Relaxed structures from a DFT study of cleavage through a sheet of Cr on Ta sites in the (10-10) plane of TaN (P-6m2); WC-type structure, 2.95 Cr per nm² or 1 per 4 primitive cells of the plane, neutral cell, cut between atomic planes 1.70 Å apart, with N outermost on one side and Ta on the other

They can include metastable forms, forms that only their symmetry keeps from distorting, and reference structures, such as a clean host or a free molecule. Many lattices were held, and may come from another functional. Learned potentials proposed many of the starting structures, and made any amorphous part.

A slab (1 Cr, 20 N and 19 Ta atoms, net moment 2.6 μB), relaxed in r2SCAN with the first 8 atoms held:
40
Lattice="0 -5.8717 0 5.7692 -2.9358 0 0 0 23.5" pbc="T T F"
Ta 0 -4.404 11.335
Ta 2.884 -4.404 11.335
Ta 0 -1.468 11.335
Ta 2.884 -1.468 11.335
N 1.442 -5.871 12.183
N 4.327 -5.871 12.183
N 1.442 -2.936 12.183
N 4.327 -2.936 12.183
N 0.007 -5.871 6.122
N 2.877 -5.871 6.122
N 0.007 -2.936 6.122
N 2.877 -2.936 6.122
Ta 1.442 -4.404 6.448
Cr 1.442 -1.468 6.416
Ta 4.289 -7.339 6.468
Ta 4.364 -4.404 6.468
Ta 5.761 -8.799 8.757
Ta 2.892 -5.863 8.757
Ta 5.761 -5.88 8.757
Ta 2.892 -2.944 8.757
N 1.442 -1.468 9.612
N 4.338 -7.339 9.674
N 1.442 -4.404 9.673
N 4.315 -4.404 9.674
Ta 2.884 -5.872 13.888
Ta 0 -2.935 13.888
Ta 2.884 -2.935 13.888
Ta 0 0 13.888
N 4.327 -7.339 14.73
N 1.442 -4.404 14.73
N 4.326 -4.404 14.73
N 1.442 -1.468 14.731
Ta 5.768 -7.339 16.489
Ta 2.885 -4.404 16.489
Ta 0 -1.468 16.489
Ta 2.884 -1.468 16.489
N 1.442 -5.871 17.088
N 4.327 -5.871 17.088
N 1.442 -2.936 17.088
N 4.327 -2.936 17.088

A periodic cell of the crystal with a sheet of the guest (1 Cr, 20 N and 19 Ta atoms, net moment 1.2 μB), relaxed in r2SCAN with its height free:
40
Lattice="0 -5.8717 0 5.7692 -2.9358 0 0 -1.4679 12.6873" pbc="T T T"
Ta 2.884 -7.339 0.836
Ta 0 -4.402 0.827
Ta 2.885 -4.404 0.836
Ta 0 -1.47 0.827
N 1.44 -5.872 1.684
N 4.331 -5.872 1.684
N 1.438 -2.936 1.684
N 4.329 -2.936 1.684
Ta 0 -5.872 3.377
Ta 2.885 -5.872 3.378
Ta 0 -2.936 3.379
Ta 2.884 -2.936 3.378
N 4.33 -7.34 4.225
N 1.44 -4.404 4.225
N 4.329 -4.404 4.225
N 1.44 -1.468 4.225
Ta 2.886 -7.34 5.917
Ta 0 -4.403 5.928
Ta 2.883 -4.404 5.917
Ta 0 -1.468 5.925
N 4.334 -8.806 6.77
N 1.435 -5.87 6.77
N 4.334 -5.873 6.77
N 1.435 -2.938 6.77
Ta 2.885 -5.872 8.449
Ta 2.885 -2.936 8.449
Ta 0 -5.896 8.485
Ta 0 -2.912 8.485
N 1.467 -7.34 9.255
N 4.334 -7.34 9.316
N 1.435 -4.404 9.316
N 4.303 -4.404 9.255
Ta 2.848 -7.34 10.987
Ta 0 -4.404 11.02
Ta 2.921 -4.404 10.987
Cr 0 -1.47 11.146
N 4.329 -8.794 11.839
N 1.44 -5.859 11.839
N 4.33 -5.884 11.839
N 1.439 -2.948 11.839
